Task: estimate the r²SCAN result for Al1 Au1 La1 (P-6m2, hexagonal).
Answer: Drude plasma energy ħΩ_p 2.90 eV, rms electron group velocity at EF 3.73 ×10⁵ m/s, ρ0 × λ 25.5 ×10⁻¹⁶ Ω m², minimum plasma frequency 2.74 eV, max. plasma freq. 2.98 eV and product of bulk resistivity and mean free path (ρ0λ) along the optimal axis 22.1 ×10⁻¹⁶ Ω m²

Q: What does r²SCAN give for Ag3 In6 Sr1 (P21/m, monoclinic)?
A: The Drude plasma energy ħΩ_p is 3.72 eV, the rms electron group velocity at EF is 6.07 ×10⁵ m/s, the ρ0 × λ is 23.5 ×10⁻¹⁶ Ω m², the minimum plasma frequency is 3.07 eV, the max. plasma freq. is 4.41 eV and the product of bulk resistivity and mean free path (ρ0λ) along the optimal axis is 18.3 ×10⁻¹⁶ Ω m².

Task: estimate the r²SCAN result for B4 La1 Ni1 (I4/mmm, tetragonal).
Answer: Drude plasma energy ħΩ_p 2.45 eV, rms electron group velocity at EF 2.49 ×10⁵ m/s, ρ0 × λ 22.3 ×10⁻¹⁶ Ω m², minimum plasma frequency 2.38 eV, max. plasma freq. 2.59 eV and product of bulk resistivity and mean free path (ρ0λ) along the optimal axis 20.4 ×10⁻¹⁶ Ω m²

Q: What does r²SCAN give for N3 Ta32 (P2/m, monoclinic)?
A: The Drude plasma energy ħΩ_p is 4.30 eV, the rms electron group velocity at EF is 3.75 ×10⁵ m/s, the ρ0 × λ is 10.5 ×10⁻¹⁶ Ω m², the minimum plasma frequency is 2.79 eV, the max. plasma freq. is 6.28 eV and the product of bulk resistivity and mean free path (ρ0λ) along the optimal axis is 5.10 ×10⁻¹⁶ Ω m².

Task: estimate the r²SCAN result for Ni3Bi2S2 (C2/m).
Answer: Drude plasma energy ħΩ_p 3.74 eV, rms electron group velocity at EF 5.86 ×10⁵ m/s, ρ0 × λ 21.9 ×10⁻¹⁶ Ω m², minimum plasma frequency 3.11 eV, max. plasma freq. 4.15 eV and product of bulk resistivity and mean free path (ρ0λ) along the optimal axis 17.2 ×10⁻¹⁶ Ω m²

Q: What does r²SCAN give for Mg1 Sc2 Ti1 (P4/mmm, tetragonal)?
A: The Drude plasma energy ħΩ_p is 1.90 eV, the rms electron group velocity at EF is 3.14 ×10⁵ m/s, the ρ0 × λ is 45.6 ×10⁻¹⁶ Ω m², the minimum plasma frequency is 1.52 eV, the max. plasma freq. is 2.07 eV and the product of bulk resistivity and mean free path (ρ0λ) along the optimal axis is 40.5 ×10⁻¹⁶ Ω m².

Q: What does r²SCAN give for Na2 Pu1 S4 Sn1 (P2/m, monoclinic)?
A: The Drude plasma energy ħΩ_p is 2.05 eV, the rms electron group velocity at EF is 3.61 ×10⁵ m/s, the ρ0 × λ is 43.5 ×10⁻¹⁶ Ω m², the minimum plasma frequency is 0.62 eV, the max. plasma freq. is 2.85 eV and the product of bulk resistivity and mean free path (ρ0λ) along the optimal axis is 23.8 ×10⁻¹⁶ Ω m².

Q: What does r²SCAN give for Al2 La1 Pd1 (Cmcm, orthorhombic)?
A: The Drude plasma energy ħΩ_p is 3.75 eV, the rms electron group velocity at EF is 4.95 ×10⁵ m/s, the ρ0 × λ is 18.9 ×10⁻¹⁶ Ω m², the minimum plasma frequency is 3.24 eV, the max. plasma freq. is 4.36 eV and the product of bulk resistivity and mean free path (ρ0λ) along the optimal axis is 14.3 ×10⁻¹⁶ Ω m².

Task: estimate the r²SCAN result for Ba3In2Sn2 (C2/m).
Answer: Drude plasma energy ħΩ_p 2.13 eV, rms electron group velocity at EF 3.56 ×10⁵ m/s, ρ0 × λ 40.6 ×10⁻¹⁶ Ω m², minimum plasma frequency 1.37 eV, max. plasma freq. 2.64 eV and product of bulk resistivity and mean free path (ρ0λ) along the optimal axis 28.9 ×10⁻¹⁶ Ω m²

Task: estimate the r²SCAN result for Au11 Cu1 La1 (C2/m, monoclinic).
Answer: Drude plasma energy ħΩ_p 4.51 eV, rms electron group velocity at EF 7.20 ×10⁵ m/s, ρ0 × λ 18.4 ×10⁻¹⁶ Ω m², minimum plasma frequency 3.84 eV, max. plasma freq. 5.03 eV and product of bulk resistivity and mean free path (ρ0λ) along the optimal axis 15.6 ×10⁻¹⁶ Ω m²

Task: estimate the r²SCAN result for Pt2 Si2 Y3 (Cmcm, orthorhombic).
Answer: Drude plasma energy ħΩ_p 3.08 eV, rms electron group velocity at EF 3.62 ×10⁵ m/s, ρ0 × λ 19.8 ×10⁻¹⁶ Ω m², minimum plasma frequency 1.75 eV, max. plasma freq. 4.44 eV and product of bulk resistivity and mean free path (ρ0λ) along the optimal axis 10.0 ×10⁻¹⁶ Ω m²

Q: What does r²SCAN give for Co2 Cr1 Mo1 (P4/mmm, tetragonal)?
A: The Drude plasma energy ħΩ_p is 5.23 eV, the rms electron group velocity at EF is 4.52 ×10⁵ m/s, the ρ0 × λ is 8.67 ×10⁻¹⁶ Ω m², the minimum plasma frequency is 4.74 eV, the max. plasma freq. is 5.46 eV and the product of bulk resistivity and mean free path (ρ0λ) along the optimal axis is 7.70 ×10⁻¹⁶ Ω m².

Task: estimate the r²SCAN result for Be1 Ce2 Ir3 (R-3m, rhombohedral).
Answer: Drude plasma energy ħΩ_p 2.58 eV, rms electron group velocity at EF 2.26 ×10⁵ m/s, ρ0 × λ 20.4 ×10⁻¹⁶ Ω m², minimum plasma frequency 2.20 eV, max. plasma freq. 3.20 eV and product of bulk resistivity and mean free path (ρ0λ) along the optimal axis 14.1 ×10⁻¹⁶ Ω m²

Q: What does r²SCAN give for Fe7Ge4 (Cmcm)?
A: The Drude plasma energy ħΩ_p is 2.04 eV, the rms electron group velocity at EF is 1.92 ×10⁵ m/s, the ρ0 × λ is 27.1 ×10⁻¹⁶ Ω m², the minimum plasma frequency is 1.56 eV, the max. plasma freq. is 2.45 eV and the product of bulk resistivity and mean free path (ρ0λ) along the optimal axis is 20.6 ×10⁻¹⁶ Ω m².

Q: What does r²SCAN give for La3 Pt1 (Cmcm, orthorhombic)?
A: The Drude plasma energy ħΩ_p is 2.79 eV, the rms electron group velocity at EF is 2.67 ×10⁵ m/s, the ρ0 × λ is 18.2 ×10⁻¹⁶ Ω m², the minimum plasma frequency is 2.63 eV, the max. plasma freq. is 2.92 eV and the product of bulk resistivity and mean free path (ρ0λ) along the optimal axis is 16.7 ×10⁻¹⁶ Ω m².

Task: estimate the r²SCAN+rVV10 result for As4 La3 Zr1 (Cmmm, orthorhombic).
Answer: Drude plasma energy ħΩ_p 3.44 eV, rms electron group velocity at EF 6.75 ×10⁵ m/s, ρ0 × λ 28.3 ×10⁻¹⁶ Ω m², minimum plasma frequency 3.36 eV, max. plasma freq. 3.52 eV and product of bulk resistivity and mean free path (ρ0λ) along the optimal axis 27.4 ×10⁻¹⁶ Ω m²

Task: estimate the r²SCAN result for Ag3 Ba2 Pt1 (Fmmm, orthorhombic).
Answer: Drude plasma energy ħΩ_p 3.53 eV, rms electron group velocity at EF 6.17 ×10⁵ m/s, ρ0 × λ 25.9 ×10⁻¹⁶ Ω m², minimum plasma frequency 2.83 eV, max. plasma freq. 4.02 eV and product of bulk resistivity and mean free path (ρ0λ) along the optimal axis 20.1 ×10⁻¹⁶ Ω m²

Task: estimate the r²SCAN result for Al2 Ti1 V1 (P4/mmm, tetragonal).
Answer: Drude plasma energy ħΩ_p 3.27 eV, rms electron group velocity at EF 3.67 ×10⁵ m/s, ρ0 × λ 18.7 ×10⁻¹⁶ Ω m², minimum plasma frequency 2.92 eV, max. plasma freq. 3.88 eV and product of bulk resistivity and mean free path (ρ0λ) along the optimal axis 16.3 ×10⁻¹⁶ Ω m²

Q: What does r²SCAN give for Pd7SnGe2 (I4/mmm)?
A: The Drude plasma energy ħΩ_p is 5.24 eV, the rms electron group velocity at EF is 7.72 ×10⁵ m/s, the ρ0 × λ is 14.2 ×10⁻¹⁶ Ω m², the minimum plasma frequency is 5.07 eV, the max. plasma freq. is 5.56 eV and the product of bulk resistivity and mean free path (ρ0λ) along the optimal axis is 12.2 ×10⁻¹⁶ Ω m².

Q: What does r²SCAN give for Al2 Mg1 Pd1 (Pnma, orthorhombic)?
A: The Drude plasma energy ħΩ_p is 2.82 eV, the rms electron group velocity at EF is 5.02 ×10⁵ m/s, the ρ0 × λ is 34.1 ×10⁻¹⁶ Ω m², the minimum plasma frequency is 2.73 eV, the max. plasma freq. is 2.92 eV and the product of bulk resistivity and mean free path (ρ0λ) along the optimal axis is 31.9 ×10⁻¹⁶ Ω m².

Task: estimate the r²SCAN result for Cu1 Mg4 Pt5 (P4/mmm, tetragonal).
Answer: Drude plasma energy ħΩ_p 6.80 eV, rms electron group velocity at EF 10.1 ×10⁵ m/s, ρ0 × λ 11.5 ×10⁻¹⁶ Ω m², minimum plasma frequency 6.65 eV, max. plasma freq. 6.87 eV and product of bulk resistivity and mean free path (ρ0λ) along the optimal axis 10.8 ×10⁻¹⁶ Ω m²

Q: What does r²SCAN give for Ga2 Ge3 Sr2 (Cmcm, orthorhombic)?
A: The Drude plasma energy ħΩ_p is 3.72 eV, the rms electron group velocity at EF is 6.08 ×10⁵ m/s, the ρ0 × λ is 23.5 ×10⁻¹⁶ Ω m², the minimum plasma frequency is 2.93 eV, the max. plasma freq. is 4.18 eV and the product of bulk resistivity and mean free path (ρ0λ) along the optimal axis is 18.8 ×10⁻¹⁶ Ω m².

Task: estimate the r²SCAN result for Al1 Ca2 Zn2 (Immm, orthorhombic).
Answer: Drude plasma energy ħΩ_p 4.55 eV, rms electron group velocity at EF 6.70 ×10⁵ m/s, ρ0 × λ 16.8 ×10⁻¹⁶ Ω m², minimum plasma frequency 3.72 eV, max. plasma freq. 5.07 eV and product of bulk resistivity and mean free path (ρ0λ) along the optimal axis 14.1 ×10⁻¹⁶ Ω m²

Task: estimate the r²SCAN result for W6MoCr (P4/mmm).
Answer: Drude plasma energy ħΩ_p 5.92 eV, rms electron group velocity at EF 6.52 ×10⁵ m/s, ρ0 × λ 9.77 ×10⁻¹⁶ Ω m², minimum plasma frequency 5.90 eV, max. plasma freq. 5.95 eV and product of bulk resistivity and mean free path (ρ0λ) along the optimal axis 9.52 ×10⁻¹⁶ Ω m²

Q: What does r²SCAN give for Pr3Ag4Sn4 (Immm)?
A: The Drude plasma energy ħΩ_p is 2.88 eV, the rms electron group velocity at EF is 6.25 ×10⁵ m/s, the ρ0 × λ is 39.3 ×10⁻¹⁶ Ω m², the minimum plasma frequency is 2.16 eV, the max. plasma freq. is 3.57 eV and the product of bulk resistivity and mean free path (ρ0λ) along the optimal axis is 27.2 ×10⁻¹⁶ Ω m².

Q: What does r²SCAN give for MnRh3Zn4 (P4/mmm)?
A: The Drude plasma energy ħΩ_p is 4.78 eV, the rms electron group velocity at EF is 5.81 ×10⁵ m/s, the ρ0 × λ is 13.4 ×10⁻¹⁶ Ω m², the minimum plasma frequency is 3.56 eV, the max. plasma freq. is 5.29 eV and the product of bulk resistivity and mean free path (ρ0λ) along the optimal axis is 10.8 ×10⁻¹⁶ Ω m².

Task: estimate the r²SCAN result for Co3 Cu1 Ge4 Y2 (P-4m2, tetragonal).
Answer: Drude plasma energy ħΩ_p 2.50 eV, rms electron group velocity at EF 2.73 ×10⁵ m/s, ρ0 × λ 23.5 ×10⁻¹⁶ Ω m², minimum plasma frequency 1.75 eV, max. plasma freq. 2.80 eV and product of bulk resistivity and mean free path (ρ0λ) along the optimal axis 19.5 ×10⁻¹⁶ Ω m²

Q: What does r²SCAN give for Ca3 N1 Si1 (Pm-3m, cubic)?
A: The Drude plasma energy ħΩ_p is 2.89 eV, the rms electron group velocity at EF is 3.47 ×10⁵ m/s, the ρ0 × λ is 22.2 ×10⁻¹⁶ Ω m² and the transport spin polarisation is -33 %.

Q: What does r²SCAN give for Au4 Ba8 Ca1 (C2/m, monoclinic)?
A: The Drude plasma energy ħΩ_p is 1.64 eV, the rms electron group velocity at EF is 2.41 ×10⁵ m/s, the ρ0 × λ is 47.9 ×10⁻¹⁶ Ω m², the minimum plasma frequency is 1.48 eV, the max. plasma freq. is 1.86 eV and the product of bulk resistivity and mean free path (ρ0λ) along the optimal axis is 39.1 ×10⁻¹⁶ Ω m².

Q: What does r²SCAN give for P2 Rh2 Y1 (P4/nmm, tetragonal)?
A: The Drude plasma energy ħΩ_p is 3.56 eV, the rms electron group velocity at EF is 4.18 ×10⁵ m/s, the ρ0 × λ is 18.0 ×10⁻¹⁶ Ω m², the minimum plasma frequency is 2.83 eV, the max. plasma freq. is 3.87 eV and the product of bulk resistivity and mean free path (ρ0λ) along the optimal axis is 15.5 ×10⁻¹⁶ Ω m².

Task: estimate the r²SCAN result for Au1 Cu9 Pt2 (P4/mmm, tetragonal).
Answer: Drude plasma energy ħΩ_p 6.20 eV, rms electron group velocity at EF 8.37 ×10⁵ m/s, ρ0 × λ 11.3 ×10⁻¹⁶ Ω m², minimum plasma frequency 6.11 eV, max. plasma freq. 6.25 eV and product of bulk resistivity and mean free path (ρ0λ) along the optimal axis 11.1 ×10⁻¹⁶ Ω m²

Q: What does r²SCAN give for Rh8 Ru2 V1 (C2/m, monoclinic)?
A: The Drude plasma energy ħΩ_p is 4.41 eV, the rms electron group velocity at EF is 3.17 ×10⁵ m/s, the ρ0 × λ is 9.02 ×10⁻¹⁶ Ω m², the minimum plasma frequency is 4.13 eV, the max. plasma freq. is 4.74 eV and the product of bulk resistivity and mean free path (ρ0λ) along the optimal axis is 7.71 ×10⁻¹⁶ Ω m².